Calculated properties

1. Sr$_2$FeO$_3$ in Immm: r2SCAN+rVV10 net magnetization 0.7 Bohr magnetons per atom
2. TiGeTe$_6$ in C2/m, nanosheet, 2 monolayers: rVV10 electron affinity (EA) 4.6 eV
3. BiNiF$_6$ in R$\bar{3}$, lead on the bismuth site, 1 of 4 replaced: r2SCAN+rVV10 density of states N(E) averaged over approximately E$_F$ ± 0.4 eV 0.195 states/eV per atom, degree of spin polarisation around E$_F$ 65.51 %, largest on-site spin moment 1.211 μ_B
4. FeCoPt$_2$ in I4/mmm: DFT (PBEsol) bulk modulus K 243 GPa
5. 3C-SiC in F-43m, Br substituting for C, 6.25% Br: DFT (PBEsol) (remark: doubtful) M$_{tot}$ per cell 0.176 μ_B, largest on-site spin moment 0.004 μ_B
6. Ga$_4$AlBAs$_4$Sb$_2$ in Cm: DFT (r2SCAN) longitudinal sound speed in the polycrystalline material 5.119 km s⁻¹, polycrystalline transverse sound velocity 3.047 km s⁻¹, Debye temperature Θ$_D$ from the average sound velocity 353.5 K
7. Ta$_4$N$_5$ in I4/m, calcium on the tantalum site, x_Ca = 6.25%: r2SCAN+SOC density of states N(E) averaged over approximately E$_F$ ± 0.4 eV 0.191 states/eV per atom
8. SiGe5N8 in Pm, neutral Ge vacancy (site 3 of 5), 28-atom cell: PBEsol+D3 calculated max. energy gap near E$_F$ 1.625 eV, calculated occupied-unoccupied gap 0.000 eV
9. Cd$_6$S$_5$Se in Pmmm, neutral cadmium vacancy (site 3 of 4), pure-element reservoirs, 24-atom supercell: SevenNet-0 (machine-learned potential) defect formation enthalpy ΔH$_f$ 1.8 eV
10. MoCo$_2$Ni (1 0 0) in I$\bar{4}$m2, 3.5 Å thin film: DFT (PBEsol) work function φ 4.8 eV
11. Ti$_2$Co$_2$Cu (1 0 0) in P4/mbm, 6.7 Å thin film: DFT (PBEsol) density of states N(E) averaged over approximately E$_F$ ± 0.2 eV 1.060 states/eV per atom
12. ordered Ta$_{1.5}$Nb$_{0.5}$WRu in Pmm2, neutral ruthenium vacancy, pure-element reservoirs, 32-atom supercell: r2SCAN+SOC (remark: doubtful: it includes the strain energy of another functional's geometry) defect formation enthalpy ΔH$_f$ 2.7 eV